Simulation summary

compound	symmetry	system	method	lowest Γ-point phonon frequency excluding acoustic modes (imaginary reported as negative) [1/cm]
ZrO2	P42/nmc	+2.4% biaxial strain in the (001) plane	PET-OMAD-S (machine-learned potential)	67.74
LiNaTe	P4/nmm, #129	-	LDA	72.45
B$_{2}$Fe$_{2}$MnNi	Fmm2, #42	-	PET-OMat-S (machine-learned potential)	90.05
cubic MoO$_{6}$Sr$_{2}$Zn	-	at 5 GPa	PBE	-147.1